Simulation summary

amorphous gallium-zinc oxide (1:5 Ga:Zn), Zn atom (neighbours O at 1.93, 1.95 and 1.98 Å; H at 1.67 Å; nearest metal Zn at 2.55 Å; 1.67 Å from the defect) at an O vacancy holding one H (charge +1; as H on metal; the missing O was bonded to 5 Zn; nearest metals Zn at 2.1 Å, Zn at 2.1 Å, Zn at 2.4 Å, Zn at 2.4 Å and Zn at 2.8 Å) by r2SCAN (remark: not checked against measurements; a learned potential made the glass; without the cell's charged background, about 0.2 eV higher per unit of positive charge; with the core hole its sign may differ) => initial-state Zn 1s core-level shift (CLS) from the mean Zn binding energy in the defect-free film 0.91 eV, initial-state Zn 1s core-level shift (CLS) from the same atom's binding energy in the pristine structure 0.51 eV
amorphous In-Ga-Zn-O (In:Ga:Zn = 1:3:6), Zn atom (bonded to 4 O; 4.00 Å from the defect) at interstitial H (charge +1; as a hydroxyl; nearest metals Zn at 2.5 Å, Zn at 2.5 Å, Zn at 2.6 Å, Ga at 3.1 Å and In at 3.6 Å) by r2SCAN (remark: not checked against measurements; a learned potential made the glass; includes a lasting rearrangement of the glass; without the cell's charged background, about 0.2 eV higher per unit of positive charge; with the core hole its sign may differ) => initial-state Zn 1s core-level shift (CLS) from the mean Zn binding energy in the defect-free film -0.37 eV, initial-state Zn 1s core-level shift (CLS) from the same atom's binding energy in the pristine structure -0.09 eV